DFT results

Compound; Symmetry; System; Theory; net magnetic moment μ [Bohr magnetons per atom]; observed
orthorhombic HfNiPtPd; Pmmm; with the lattice vectors of HfRhPtPd; DFT-r2SCAN; 0.00; -
HfTiMoCo; P4mm; -; DFT (LDA); 0.00; -
MoZn4; Im-3m; -; WC; 0.29; -
CrCo2In; Fm-3m; on the lattice of TiCo2In; DFT-r2SCAN; 1.15; unstrained CrCo2In (Heusler, Fm-3m): saturation moment per atom = 0.275 μB